r²SCAN run on orthorhombic intermetallic Ra3Au [No. 71], wavelength: 633, thickness: 10 finished: reflectance contrast between polarisations at 633 nm = 4 points
r2SCAN+rVV10 run on hexagonal KMo3S3 (potassium molybdenum sulfide) [No. 176], wavelength: 633, thickness: 10 finished: reflectance contrast between polarisations at 633 nm = 8 points